Simulation summary

We ran r2SCAN+rVV10 on RuCp2 adsorbed on bare monoclinic ZrO2(-111) (coverage 0.75 × 10¹⁴ cm⁻², molecular state) and found that its shortest bond from adsorbate C to surface Zr is 3.06 Å, its largest change in Ru-C bond length on adsorption is -0.012 Å and its largest change in C-C bond length on adsorption is 0.010 Å.